Computed values

| Crystal | System | Functional | Remark | Result |
|---|---|---|---|---|
| O vacancy with 2 La in place of 2 Hf beside it near the interface of orthorhombic HfO2(100) on amorphous SiO2 | depth into orthorhombic HfO$_2$ from interface 1: 0.7 Å | HSE06 hybrid DFT | one site in one model; a lower state of another sort isn't counted; includes a wider rearrangement of the stack; a hybrid's energy for a metal is a doubtful reference; not checked against measurements | passivation reaction energy (negative if exothermic) exchanging atoms with double hcp La and hcp Hf (Fermi level at mid-gap of orthorhombic HfO2) 0.08 eV |
| O vacancy with 2 La in place of 2 Hf beside it near the interface of amorphous HfO2 on monolayer WS2 | 1.1 Å from interface 1 on the amorphous HfO$_2$ side | r2SCAN+rVV10 | one site in one model; the defect moves or rebonds away from this site; a lower structure may be missing; a nearby site is lower; a lower state of another sort isn't counted; not checked against measurements | passivation reaction energy (negative if exothermic) exchanging atoms with double hcp La and hcp Hf (Fermi level at mid-gap of monolayer WS2) 1.50 eV |